DFT results

1. (NH$_4$)$_2$(Br$_3$)Br (P222$_1$): G0W0 with the Bethe-Salpeter equation (from r2SCAN) theoretical optical band gap (G0W0-BSE) 2.61 eV, lowest direct exciton energy (G0W0+BSE) 2.61 eV, theoretical exciton binding energy E$_b$ accounted for in the optical band gap 1.80 eV